Crystal; Space group; System; Functional; Result
K2Cd3Te4; P42/mcm, tetragonal; element: K; PBEsol, harmonic; "lowest Γ-point optical phonon frequency (PBEsol, negative if imaginary) 11 1/cm; highest zone-centre vibrational frequency in PBEsol neglecting LO–TO splitting 164 1/cm; PBEsol frequency of the softest cell-doubling mode (negative values denote imaginary modes) 4 1/cm; largest imaginary phonon frequency from PBEsol (shown as negative, 0 if none) 0 1/cm; PBEsol highest phonon frequency ω_max 164 1/cm; centroid of the PBEsol phonon density of states 83 1/cm"
CsOH·2H2O; P4mm, tetragonal; -; PBEsol, harmonic; "lowest Γ-point optical phonon frequency (PBEsol, negative if imaginary) 84 1/cm; highest zone-centre vibrational frequency in PBEsol neglecting LO–TO splitting 3697 1/cm; PBEsol frequency of the softest cell-doubling mode (negative values denote imaginary modes) 40 1/cm; largest imaginary phonon frequency from PBEsol (shown as negative, 0 if none) 0 1/cm; PBEsol highest phonon frequency ω_max 3698 1/cm; centroid of the PBEsol phonon density of states 1010 1/cm"
Rb2TiTaTe6; P-3m1, trigonal; -; PBEsol, harmonic; "lowest Γ-point optical phonon frequency (PBEsol, negative if imaginary) -40 1/cm; highest zone-centre vibrational frequency in PBEsol neglecting LO–TO splitting 236 1/cm; PBEsol frequency of the softest cell-doubling mode (negative values denote imaginary modes) -36 1/cm; largest imaginary phonon frequency from PBEsol (shown as negative, 0 if none) -40 1/cm; PBEsol highest phonon frequency ω_max 236 1/cm"
NaRu3P3; I4/mmm, tetragonal; element: Ru; PBEsol, harmonic; "lowest Γ-point optical phonon frequency (PBEsol, negative if imaginary) 56 1/cm; highest zone-centre vibrational frequency in PBEsol neglecting LO–TO splitting 491 1/cm; PBEsol frequency of the softest cell-doubling mode (negative values denote imaginary modes) 29 1/cm; largest imaginary phonon frequency from PBEsol (shown as negative, 0 if none) 0 1/cm; PBEsol highest phonon frequency ω_max 492 1/cm; centroid of the PBEsol phonon density of states 262 1/cm"